Task: estimate the DD-PBE0 on HSE06 geometries result for the C(Al)-V(Al) complex in α-Al2O3 in R-3c (charge +3, spin 5/2, about C1 symmetry, nucleus: O with 4 Al at 1.87 to 1.98 Å, 9.23 Å from the atom with the most spin).
Answer: ¹⁷O isotropic hyperfine coupling constant -6.13 MHz, anisotropic part b of the ¹⁷O hyperfine interaction (A∥ = a_iso + 2b) -4.57 MHz, oxygen-17 quadrupole coupling constant (QCC) 3.15 MHz and N↑ − N↓ in the atom's Voronoi cell 0.130 electrons

Q: What does PBEsol on HSE06 geometries give for the Ti(Hf)-H(i) complex in ferroelectric orthorhombic HfO2 (charge 0, spin 1/2, about C1 symmetry, nucleus: O with 1 Ti at 2.08 Å and 3 Hf at 2.12 to 2.22 Å, 2.08 Å from the atom with the most spin) (remark: the electron may be partly the host's own)?
A: The ¹⁷O isotropic hyperfine coupling constant is 3.35 MHz, the anisotropic part b of the ¹⁷O hyperfine interaction (A∥ = a_iso + 2b) is -2.49 MHz, the oxygen-17 quadrupole coupling constant (QCC) is -0.95 MHz and the N↑ − N↓ in the atom's Voronoi cell is 0.021 electrons.

Q: What does PBEsol on HSE06 geometries give for the Cl(O)-La(Zr) complex in monoclinic ZrO2 (charge -1, spin 1/2, on the O site with 3 Zr at a mean 2.09 Å, about C1 symmetry, nucleus: O with 4 Zr at 2.13 to 2.23 Å, 2.13 Å from the atom with the most spin)?
A: The ¹⁷O isotropic hyperfine coupling constant is 1.00 MHz, the anisotropic part b of the ¹⁷O hyperfine interaction (A∥ = a_iso + 2b) is -2.75 MHz, the oxygen-17 quadrupole coupling constant (QCC) is -0.98 MHz and the N↑ − N↓ in the atom's Voronoi cell is 0.037 electrons.